Simulation summary

compound  space group  system  theory  remark  result
ScNb3C2P2  P3m1  -0.5% uniaxial strain along [1-100]  r²SCAN  -  lattice constant a 3.292 Å; lattice constant c 11.85 Å; density 6.098 g/cm³; mean distance to the nearest neighbour 2.320 Å; shortest distance from Nb to its first shell of neighbours 2.225 Å; longest distance from Nb to its first shell of neighbours 2.254 Å
monoclinic Ca₅Se₆Sr  C2/m  -  vdW-DF2  doubtful: it includes the strain energy of another functional's geometry  formation energy -2.27 eV/atom
tetragonal Ge₃O₈Pb₅  I4mm  -  r²SCAN  -  onset of strong absorption (10 per μm) 2.851 eV; reflectance at 589 nm 24.50 %; refractive index at 589 nm 2.954; extinction coefficient at 589 nm 0.127; refractive index at 193 nm 1.696; extinction coefficient at 193 nm 1.484
orthorhombic AgBi₂Sb  Pmmm  -  r²SCAN  -  density of states within about 0.2 eV of the Fermi level 0.441 states/eV per atom
cubic CuInPdZr  F-43m  -  PET-OMAD-S (machine-learned potential)  -  volume 16.8 Å³/atom
trigonal IrRbS₂  P-3m1  -  MACE-MPA-0+D3(BJ) (machine-learned potential)  -  volume 21.2 Å³/atom
tetragonal AgCo₂Ru₂  I4mm  -  r²SCAN  doubtful  magnetic moment 0.90 μB/atom
tetragonal GaMn₆Sn  P4/mmm  -  GGA-PBEsol  not the ground state; doubtful  formation energy 0.07 eV/atom